Computed values

crystal & case & theory & remark & ¹¹⁵In Fermi contact hyperfine coupling [MHz] & principal hyperfine parameter Aii of ¹¹⁵In (smallest in magnitude) [MHz] & middle eigenvalue of the In-115 hyperfine matrix (ordered by magnitude) [MHz] & largest-magnitude principal value of the ¹¹⁵In hyperfine tensor [MHz] \\
\hline
a-InGaZnO4 at a low density of 4.75 g/cm³ & In atom (neighbours O at 2.10, 2.13, 2.23 and 2.33 Å; nearest metal Ga at 2.91 Å; 1.97 Å from the defect) with the most spin in its sphere at an O vacancy (charge +1; the missing O was bonded to 2 In and 1 Ga; nearest metals Ga at 1.9 Å, In at 2.0 Å, In at 2.5 Å, Ga at 3.3 Å and In at 3.7 Å) & HSE06 on r2SCAN geometries & not checked against measurements; a learned potential made the glass; this method's Ga and In couplings were 30 to 70% too small in two measured radicals; the isotropic part lacks core polarization; this form is never the stable one in HSE06 & 2645 & 2572 & 2575 & 2789 \\